DFT results

Cs$_{8}$Au$_{2}$S$_{3}$ (Cmmm) by r2SCAN+rVV10 -> Cs 5p orbital occupancy per atom 6.0, DOS-weighted average of E − E$_{VBM}$ over occupied Cs 5p states -8.73 eV, Au 5d orbital occupancy per atom 10, DOS-weighted average of E − E$_{VBM}$ over occupied Au 5d states -2.89 eV, S 3p orbital occupancy per atom 5.4, DOS-weighted average of E − E$_{VBM}$ over occupied S 3p states -0.46 eV
SnC$_{5}$ONH$_{4}$SCl (P$\bar{1}$) by r2SCAN+rVV10 -> calculated direct band gap with SOC 2.76 eV
SrIr4Si2 (P42/mnm) by r²SCAN -> heat of formation -0.64 eV/atom
Mn$_{3}$(PO$_{4}$)$_{2}$ (P2$_{1}$/c) by r2SCAN+U -> bulk elastic modulus 70 GPa
Ba3YBi2O9 (P-3m1) by r²SCAN -> N(E$_{F}$) 0.13 per eV per atom
Tm$_{3}$Co$_{4}$Ge$_{13}$ (Pm$\bar{3}$n) by r²SCAN -> crystallographic density D$_{x}$ 8.59 g/cm^3
CoNi$_{5}$Pd$_{2}$ (Immm) by r²SCAN -> magnetic moment per atom 0.77 μ_B/atom
Cu$_{2}$Co$_{3}$O$_{8}$ (P$\bar{1}$) by r2SCAN+U shifted to the HSE06 gap -> static index of refraction (electronic only) 3.89, high-frequency relative permittivity 15.1, n(589 nm) 2.95, zero-frequency electronic birefringence Δn(0) 0.811, birefringence Δn at 589 nm 0.206, direct absorption edge (α = 1 μm⁻¹) 0.79 eV
La$_{2}$SnTe (C2/c) by HSE -> calculated band gap with SOC 0.00 eV
YW$_{2}$Si$_{2}$ (I4/mmm) by r²SCAN -> partial DOS of Y 4d states at E$_{F}$ per eV and Y atom 0.49, partial DOS of W 5d states at E$_{F}$ per eV and W atom 1.10, partial DOS of Si 3p states at E$_{F}$ per eV and Si atom 0.13
DyNi4B (P6/mmm) by r²SCAN (remark: metallic, and in good metals electrons carry most of the heat) -> κ$_{e}$ (Wiedemann–Franz, 300 K) 40 W/mK, B/G 2.09, longitudinal elastic wave velocity (v$_{l}$) 5.57 km s⁻¹, transverse wave speed c$_{T}$ 3.01 km s⁻¹, Debye velocity 3.36 km s⁻¹, θ$_{D}$ 436 K, minimum phonon thermal conductivity 1.2 W/mK
RaSr2Mn2Si4O14 (C2) by r2SCAN+U -> depth of the other spin channel's band edge below the valence band maximum 0.67 eV, opposite-spin CBM relative to the overall CBM 1.84 eV
U2Ta3Ge4 (Pnma) by r²SCAN -> magnetic moment per atom 0.00 μ_B/atom
Sc5Ga6Al (Immm) by r²SCAN -> ω$_{p}$ 3.08 eV, root-mean-square Fermi velocity 3.77 ×10⁵ m/s, resistivity–mean free path product (ρλ) 21.1 ×10⁻¹⁶ Ω m², smallest principal plasma frequency 2.31 eV, ħω_p (max) 3.60 eV, ρ$_{0λ}$ along the best axis 15.3 ×10⁻¹⁶ Ω m²
CaPd4Ag (F-43m) by r²SCAN -> ε$_{2}$^inter(3 eV) 9.2, ε$_{2}$^inter(5 eV) 4.1
alunite (KAl$_{3}$(SO$_{4}$)$_{2}$(OH)$_{6}$) by r²SCAN -> E_above_hull 0.0 meV atom⁻¹, cohesive energy of the solid 4.74 eV/atom, crystallographic density D$_{x}$ 2.83 g/cm^3 [measured: density 2.839 g/cm³ (alunite)]